Computed values

- Sr3GdRhO6 [R-3c]: r²SCAN absolute difference between majority- and minority-spin VBM energies 0.04 eV, spin splitting between the conduction band edges 0.01 eV